formula, case, method, remark, minimum bond distance r_min(Zn–O) [angstrom], maximum bond distance r_max(Zn–O) [angstrom]
"hydroxylated wurtzite ZnO(0001), with 5.6 bridging OH per nm²", "surface Zn atom (bonded to 4 O; 1.3 Å below the adsorbate-free surface's top heavy atom; one of 4 alike) beside intact adsorbed HfCp(NMe2)3, coverage 0.92 per nm²", r2SCAN+rVV10, "the slab has an unscreened polarization field; partly dissociated, with a bond stretched by over 18%; a bond of the surface opens", 1.97, 2.09